Simulation summary

Calculations on In_Al in rhombohedral perovskite lanthanum aluminate with r²SCAN yield a distance from the In atom to its nearest neighbour, O (charge +1) of 2.05 Å, a displacement of the In atom from the lattice site (charge +1) of 0.02 Å, a distance from the In atom to its nearest neighbour, O (charge 0) of 2.06 Å and a displacement of the In atom from the lattice site (charge 0) of 0.00 Å.